First-principles data

We ran HSE on Ga₃B₂As₅ (Imm2) and found that its V/N is 18.8 Å^3/atom.
We ran LDA (VWN) on Nb3Si2 (P4/mbm) and found that its calculated band gap is 0.00 eV.
When Hf2N (Pnnm) is calculated with HSE (remark: doubtful: it includes the strain energy of another functional's geometry), the formation energy is -1.28 eV per atom.
When MgGeZn₂S₄ (Pmm2) is calculated with DFT-LDA, the V/N is 23.7 Å^3/atom.
When YCoAl₂ (Cmcm) is calculated with GGA-PBEsol, the formation energy is -0.55 eV per atom.
When zinc-blende aluminium phosphide ([110], [001] shear strain component = +3%) is calculated with GGA-PBEsol, the strain-induced change in total energy is 3.432 meV per atom and the shear component of the stress tensor is 1.791 GPa.
When Ti₂W (I4/mmm) is calculated with vdW-DF2 (remark: without LO-TO splitting), the top zone-centre optical mode is 258 cm^-1.
We ran GGA-PBEsol on Ba6ZrSe8 (Fm-3m) and found that its static dielectric constant ε0 is 14.0.